compound & symmetry & functional & result \\
\hline
zirconium nickel ruthenium antimonide (Zr₂NiRuSb₂) & I4̄2d, No. 122 & r²SCAN & field gradient Vzz (Zr) 3.41 ×10²¹ V/m²; field gradient's asymmetry (Zr) 0.84; quadrupole coupling size (Zr) 14.5 MHz; highest NQR line (Zr) 3.94 MHz; field gradient Vzz (Ni) -0.28 ×10²¹ V/m²; field gradient's asymmetry (Ni) 0.00 \\
intermetallic Zr₃Ag₂Al₇ & R3̄m, No. 166 & r²SCAN & mean Bader charge (Zr) 1.16 e; mean Bader charge (Ag) -1.70 e; mean Bader charge (Al) -0.01 e \\
holmium erbium actinium oxide (HoErAc₂O₆) & P2₁/c, No. 14 & r²SCAN & distance to the next valence band 0.00 eV \\
Sc6Cu5In & Cmmm & r²SCAN & resistivity times mean free path along worst axis 15.8 ×10⁻¹⁶ Ω m² \\
Ag3Au6Al & P21/m & r²SCAN & volume 17.2 Å³ per atom \\
C6H10BF4N3O2 & P21 & r2SCAN+rVV10 & electron density of states mass 18 m_e; effective density of conduction states at 300 K 1.9e+21 per cm³; distance to the next conduction band 0.00 eV; hole mass 5.1 m_e; hole density of states mass 5.0 m_e; effective density of valence states at 300 K 2.8e+20 per cm³ \\
C₁₁H₁₁CdN₃O₈ & P1̄, No. 2 & HSE06 & calculated least direct gap 3.17 eV; calculated band gap with spin-orbit coupling 3.12 eV \\
SrSnSe₂F & P4/nmm, No. 129 & HSE06 & calculated band gap with spin-orbit coupling 0.00 eV \\
intermetallic Ca₃Ag₄Sn₂ & C2/m, No. 12 & r²SCAN & volume 24.4 Å³ per atom \\
lanthanum cobalt gallium carbide (LaCo₂GaC) & Cmcm, No. 63 & r²SCAN & log moment slope with log volume 7.04; hydrostatic bulk modulus 90.8 GPa \\
intermetallic FeNi₄Rh₄ & I4/mmm, No. 139 & r²SCAN & site moments (Fe) 3.18 μB; site moments (Ni) 0.89 μB; site moments (Rh) 0.79 μB \\
chromium palladium nitride (Cr₃PdN) & P4̄m2, No. 115 & r²SCAN & plasma frequency 2.11 eV; rms Fermi velocity 1.86 ×10⁵ m/s; resistivity times mean free path 22.4 ×10⁻¹⁶ Ω m²; lowest plasma frequency 1.49 eV; highest plasma frequency 2.37 eV; resistivity times mean free path along best axis 18.9 ×10⁻¹⁶ Ω m² \\